{"compound": "CH3CH2CH3* on Pt(111)", "method": "r²SCAN+rVV10//rev-vdW-DF2", "remark": "the same calculation in rev-vdW-DF2 missed its lab check", "adsorption energy E_ads (negative = bound) [eV]": -0.56, "formation energy relative to CH4(g) and H2(g) [eV]": 0.95}
{"compound": "LaAlO3 (amorphous)", "system": "reaction Al-O + H2O → Al-OH + H-O of one molecule with one Al-O bond, lowest of all such bonds tested", "method": "rev-vdW-DF2 on r²SCAN+rVV10 geometries", "remark": "barely checked against measurements; a learned potential made the glass; probably about 0.2 eV too low, to judge by coupled cluster on molecules; the search is unsure in glasses with a metal; the molecule may have easier ways to react; the attacked bond doesn't fully break; the energy may include a settling of the glass", "transition-state energy relative to the gas-phase molecule and pristine glass [eV]": -0.08}
{"compound": "[Sn(C2H8NO)2(OH)2]2+ in water", "system": "distorted seesaw, singlet, ligand bound by 2 alcohol OH, protonated at amine N ×2 and coordinated alcohol O ×2; ligand, in any protonation state: ethanolamine", "method": "B3LYP-D4/C-PCM with no outer waters", "oxygen–hydrogen bond length for the most positive hydrogen [Å]": 0.971, "ZPVE [kJ/mol]": 662.0, "Sn coordination number": 4}
{"compound": "one NH3 molecule on free-standing monolayer 1H-MoS2 with a vacancy of one Mo and all its six S neighbours", "system": "chemisorbed", "method": "RPBE-D3(0) on r²SCAN+rVV10 geometries", "remark": "one such state, which may not be the lowest", "total spin magnetic moment [Bohr magnetons]": 2, "magnitude of the largest atomic moment opposing the main one, in its PAW sphere [Bohr magnetons]": 0.21, "magnitude of the largest atomic moment in its PAW sphere [Bohr magnetons]": 0.61}
{"compound": "Si(100)-(2×1):H (one H per dimer atom)", "system": "reaction Si-H* + SiH2Me2 → Si-SiHMe2* + H2 (ligand exchange on a hydrogen-ended surface), cell area 1.18 nm²", "method": "HSE06-D3(BJ)//r²SCAN+rVV10 with a CCSD(T) cluster correction", "remark": "not checked against measurements", "reactant Ead (negative for exothermic adsorption) [eV]": -0.35, "ΔE_rxn (separated reactants → separated products) [eV]": -0.26, "reaction energy from isolated reactants to adsorbed products (before desorption) [eV]": -0.29, "E_des of the gas-phase product [eV]": 0.03}
{"compound": "Cu at the Mo(110)/Ti(0001) coincidence interface", "system": "Γ = 1/1.05 atoms/nm², 15:14 interface supercell, twisted by 0.4°, Ti lattice strained 1.4% and -0.6%", "method": "RPBE", "remark": "the same calculation in r2SCAN missed its lab check; an idealized interface, with no sites tried inside the Ti; the partner has distorted; may depend strongly on the coverage; the host has moments that may be an artifact", "Rice-Wang ΔW_sep per solute, solute retained on the cleaved Ti surface (< 0 embrittling) [eV]": 0.21}
{"compound": "gaseous AlMe2(NEtMe)", "system": "name: (ethylmethylamido)dimethylaluminium", "method": "G0W0@ωB97X-D3(BJ)//ωB97X-D3(BJ)", "binding energy of occupied level 1 counted down from the HOMO, degenerate levels counted once [eV]": 8.4}
{"compound": "fivefold-coordinated site on ScF3(100)", "system": "reaction Sc(PEt3)2* + 3 F* → Sc vacancy + ScF3(PEt3)2(g) at a top Sc atom (originally bonded to 5 F), 1.62 nm² supercell", "method": "RPBE//r²SCAN+rVV10", "remark": "not checked against measurements; a state may be metastable; includes a rearrangement of the surface; the vacancy's form may be peculiar to r2SCAN+rVV10", "etch product desorption energy [eV]": 0.71}